crystal; space group; system; functional; remark; result
Fe5Pt2Ni3; P2/m, #10; -; PET-OMat-S (machine-learned potential); -; wavenumber of the lowest-lying optical phonon at the Brillouin zone centre (negative if imaginary) 80.43 cm^-1
LiAgNb2O6; R3, #146; (0001) in-plane biaxial strain of +3.6%; PBE; -; "lattice parameter a 5.543 Å; lattice constant c 14.99 Å; density 4.953 g/cc; average nearest-neighbour interatomic distance 2.006 Å; d_min(O–first shell) 1.911 Å; first-shell O bond distance (max.) 1.914 Å"
Sb2S3 (antimony trisulfide); R-3m, #166; -1.5% equibiaxial strain in (0001), other strain components zero; rVV10; -; "energy relative to the unstrained structure 4.556 meV/atom; average in-plane stress (tensile positive) -2.001 GPa"
zinc blende indium phosphide; -; (001) in-plane biaxial strain of +3%; PBEsol; -; wavenumber of the lowest-lying optical phonon at the Brillouin zone centre (negative if imaginary) 283.4 cm^-1
Sr2ZrTiO6; Fm-3m, #225; uniaxial strain ∥ [001]: -3%; mBJ; -; computed smallest valence-to-conduction band gap at the same k-point 3.459 eV
ordered Cd0.75Zn0.25S; Pm, #6; (001) in-plane biaxial strain of -0.5%; PBE; -; hole effective mass (harmonic mean over directions) 0.334 m_0
fluorite-type mercuric fluoride; -; external pressure of 10 GPa; PBEsol; without LO-TO splitting; highest phonon wavenumber at q = 0 (without LO–TO splitting) 280 cm^-1
Ba2FeNbO6 (barium iron niobate); P4/mmm, #123; -; PBE+U; not the ground state; "D(E) averaged from about 0.2 eV below to about 0.2 eV above E_F 0.042 states/eV per atom; spin polarization around the Fermi energy 46.05 %; maximum spin magnetic moment on a single atom 4.196 μB"